Calculated properties

Sm3MnGaS7 [P63, no. 173]
functional: r²SCAN shifted to the HSE06 gap
static index of refraction (electronic only): 2.52
ε_∞: 6.33
refractive index at 589 nm: 2.66
long-wavelength Δn: 0.037
Δn at 589 nm: 0.064
ν_d: 12

Fr3Mg2H7 [I4/mmm, no. 139]
functional: r²SCAN shifted to the HSE06 gap
static index of refraction (electronic only): 1.93
ε_∞: 3.72
refractive index at 589 nm: 1.99
long-wavelength Δn: 0.013
Δn at 589 nm: 0.016
ν_d: 20

Cs2CoBr4 [P21/m]
functional: r²SCAN+U+rVV10 shifted to the HSE06 gap
static index of refraction (electronic only): 1.72
ε_∞: 2.97
refractive index at 589 nm: 1.76
long-wavelength Δn: 0.005
Δn at 589 nm: 0.006
ν_d: 32

Cs3Rb2InBr6 [C2/m, no. 12]
functional: r²SCAN+rVV10 shifted to the HSE06 gap
static index of refraction (electronic only): 1.72
ε_∞: 2.97
refractive index at 589 nm: 1.77
long-wavelength Δn: 0.005
Δn at 589 nm: 0.005
ν_d: 23

Sr2Ag3RuO6 [C2/m, no. 12]
functional: r²SCAN shifted to the HSE06 gap
static index of refraction (electronic only): 2.34
ε_∞: 5.50
refractive index at 589 nm: 2.63
long-wavelength Δn: 0.163
Δn at 589 nm: 0.297
E_onset (direct absorption, α = 1/μm): 2.36 eV

KAuUTe3 [Cmcm]
functional: r²SCAN+rVV10 shifted to the HSE06 gap
static index of refraction (electronic only): 2.88
ε_∞: 8.31
refractive index at 589 nm: 3.42
long-wavelength Δn: 0.363
Δn at 589 nm: 0.596
E_onset (direct absorption, α = 1/μm): 1.67 eV

Na2Mg3Cl8 [R-3m, no. 166]
functional: r²SCAN shifted to the HSE06 gap
static index of refraction (electronic only): 1.64
ε_∞: 2.68
refractive index at 589 nm: 1.66
long-wavelength Δn: 0.006
Δn at 589 nm: 0.006
ν_d: 51

Tl2UF8 [I4/mmm, no. 139]
functional: r²SCAN shifted to the HSE06 gap
static index of refraction (electronic only): 1.78
ε_∞: 3.17
refractive index at 589 nm: 1.92
long-wavelength Δn: 0.044
Δn at 589 nm: 0.075
ν_d: 4.8

RbZn4As3 [P4/mmm, no. 123]
functional: r²SCAN shifted to the HSE06 gap
static index of refraction (electronic only): 3.18
ε_∞: 10.1
refractive index at 589 nm: 3.76
long-wavelength Δn: 0.116
Δn at 589 nm: 0.173
E_onset (direct absorption, α = 1/μm): 1.73 eV

C2H4Ba2F2O6S2 [P21/c, no. 14]
functional: r²SCAN+rVV10 shifted to the HSE06 gap
static index of refraction (electronic only): 1.62
ε_∞: 2.62
refractive index at 589 nm: 1.63
long-wavelength Δn: 0.019
Δn at 589 nm: 0.019
ν_d: 76

SrBiO3 [C2/m, no. 12]
functional: r²SCAN shifted to the HSE06 gap
static index of refraction (electronic only): 2.52
ε_∞: 6.35
refractive index at 589 nm: 4.63
long-wavelength Δn: 0.102
Δn at 589 nm: 0.943
E_onset (direct absorption, α = 1/μm): 1.92 eV

C7H7Br2N [P21/c, no. 14]
functional: r²SCAN+rVV10 shifted to the HSE06 gap
static index of refraction (electronic only): 1.82
ε_∞: 3.33
refractive index at 589 nm: 1.87
long-wavelength Δn: 0.241
Δn at 589 nm: 0.282
ν_d: 23